DFT results

crystal & space group & case & functional & remark & result \\
\hline
In$_{3}$P$_{2}$As & No. 164 & - & DFT-LDA & - & DOS within ~0.2 eV of E$_{F}$ 0.495 states/eV per atom \\
RhCu2Ga & P4/mmm & +3% uniaxial strain along [110] & DFT-LDA & - & DOS within ~0.2 eV of E$_{F}$ 0.243 states/eV per atom; average Fermi velocity 6.358 10⁵ m/s; total energy per atom referenced to zero strain 8.093 meV atom⁻¹; uniaxial tensile stress (negative in compression) 6.631 GPa \\
In$_{2}$GaN$_{2}$As & No. 156 & - & HSEsol & - & DOS within ~0.2 eV of E$_{F}$ 0.066 states/eV per atom \\
antiperovskite La3InO & Pm-3m & +2.25% uniaxial strain along [110], other dimensions held & MN15-L & - & DOS within ~0.2 eV of E$_{F}$ 0.585 states/eV per atom \\
La$_{2}$Zn$_{2}$Sn & No. 71 & - & BEEF-vdW & - & DOS within ~0.2 eV of E$_{F}$ 1.138 states/eV per atom \\
ScZrSi2Bi2 & P4mm & - & r²SCAN+SOC & - & DOS within ~0.2 eV of E$_{F}$ 0.528 states/eV per atom \\
La3Ga2 & I4/mmm & +3% biaxial strain in the (001) plane, other dimensions held & HSEsol & - & DOS within ~0.2 eV of E$_{F}$ 1.017 states/eV per atom; total energy per atom referenced to zero strain 13.80 meV atom⁻¹; half-trace of the in-plane stress tensor (compression negative) 2.636 GPa \\
BaNiCu & No. 187 & cell parameters taken from BaNiZn & r2SCAN meta-GGA & - & DOS within ~0.2 eV of E$_{F}$ 0.643 states/eV per atom; average Fermi velocity 3.881 10⁵ m/s; maximum atom-resolved spin moment 0.000 μ_B; ħω_p (directional average) 3.538 eV; unscreened plasma energy in the basal plane 3.923 eV; Drude plasma energy ħω_p along the c axis 2.601 eV \\
CaAg$_{2}$Cu$_{4}$ & No. 139 & - & DFT (PBEsol) & - & DOS within ~0.2 eV of E$_{F}$ 0.347 states/eV per atom \\
VSe & No. 194 & (0001) in-plane biaxial strain of -1.6% & DFT (PBEsol) & not the ground state & DOS within ~0.2 eV of E$_{F}$ 1.113 states/eV per atom; average Fermi velocity 2.255 10⁵ m/s; DOS spin polarization near E$_{F}$ 42.27 %; maximum atom-resolved spin moment 1.726 μ_B; total energy per atom referenced to zero strain 2.053 meV atom⁻¹; half-trace of the in-plane stress tensor (compression negative) -1.114 GPa \\
Ir$_{4}$PtAl$_{5}$ & No. 123 & - & HSE06 hybrid DFT & - & DOS within ~0.2 eV of E$_{F}$ 0.117 states/eV per atom \\
ZrSnSe$_{4}$ & No. 10 & - & r2SCAN meta-GGA & - & DOS within ~0.2 eV of E$_{F}$ 0.165 states/eV per atom \\
omega-phase Ti & - & uniaxial strain ∥ [0001]: -0.75% & DFT (PBEsol) & - & DOS within ~0.2 eV of E$_{F}$ 0.990 states/eV per atom; average Fermi velocity 2.285 10⁵ m/s; total energy per atom referenced to zero strain 0.718 meV atom⁻¹; uniaxial tensile stress (negative in compression) -1.821 GPa \\
TaWMo2As4 & Amm2 & - & HSEsol+SOC & - & DOS within ~0.2 eV of E$_{F}$ 0.274 states/eV per atom \\
La$_{2}$Co$_{4}$ZnGe$_{3}$ & No. 115 & - & r2SCAN meta-GGA & - & DOS within ~0.2 eV of E$_{F}$ 0.885 states/eV per atom \\
Cr$_{3}$N & No. 187 & cell parameters taken from Co$_{3}$N & PBEsol+SOC & - & DOS within ~0.2 eV of E$_{F}$ 1.254 states/eV per atom \\